With ωB97M-V/SMD//B3LYP-D4, we obtain for the second intermediate in the aqueous cleavage of the Ti-O bond of TiF3-OSi(OH)3 (a cluster model of a silicate of Ti) by H2O2 (keeping its O-O bond) (3 further explicit waters, etchant at 1 mol/L, a path on which the metal first binds the new group; at this point: with the bond whole and a new group other than water on the metal) a Wiberg bond index of the Ti–O bond to the leaving group of 0.94, a charge of the central Ti in Knizia's intrinsic atomic orbital scheme of 1.64 e and a q_IAO(leaving O) of -0.88 e.